DFT results

formula & case & theory & remark & result \\
\hline
amorphous In-Ga-Zn oxide (In:Ga:Zn = 2:1:1) & O atom (bonded to 1 In and 2 Ga at 1.83 to 2.23 Å), defect-free, quenched sample 3 & r2SCAN with semicore states & such values missed their lab check; a learned potential made the glass & quadrupole coupling C_Q of ¹⁷O 5.70 MHz \\
amorphous In2O3 (a-In2O3) & O atom (neighbours In at 2.07 Å (which has 4 O), In at 2.11 Å (5 O), In at 2.16 Å (6 O); 2.58 Å from the defect) at an O vacancy (charge 0; the missing O was bonded to 3 In; nearest metals In at 1.7 Å, In at 2.1 Å, In at 2.3 Å, In at 3.3 Å and In at 4.0 Å) & LAK on r2SCAN geometries & such values missed their lab check; a learned potential made the glass; the structure isn't a minimum in HSE06; it may ionize in a larger cell & quadrupole coupling C_Q of ¹⁷O 5.45 MHz; field-gradient asymmetry η 0.55 \\
a-In–Ga–Zn–O with cation ratio In:Ga:Zn = 2:1:2 & O atom (bonded to 1 In and 2 Ga at 1.86 to 2.15 Å), defect-free, quenched sample 1 & r2SCAN with semicore states & such values missed their lab check; a learned potential made the glass & quadrupole coupling C_Q of ¹⁷O 3.92 MHz \\
amorphous phase of InGaZnO4 (270 K/ps quench) & O atom (bonded to 2 Ga and 1 Zn; 3.38 Å from the defect) at interstitial H (charge +1; as a hydroxyl; nearest metals Zn at 2.3 Å, Zn at 2.4 Å, Ga at 2.5 Å, Ga at 2.8 Å and In at 3.2 Å) & LAK on r2SCAN geometries & such values missed their lab check; a learned potential made the glass & quadrupole coupling C_Q of ¹⁷O 5.22 MHz \\